First-principles data

DD-RSH-CAM gives a Ni atom occupying a Si lattice site in hafnon (HfSiO4) a shortest Ni–O bond length, q = +1 of 1.71 angstrom, a magnitude of the Ni displacement from its lattice site for defect charge +1 of 0.25 angstrom, a shortest Ni–O bond length, q = 0 of 1.74 angstrom, a magnitude of the Ni displacement from its lattice site for defect charge 0 of 0.18 angstrom, a shortest Ni–O bond length, q = -1 of 1.78 angstrom and a magnitude of the Ni displacement from its lattice site for defect charge -1 of 0.00 angstrom.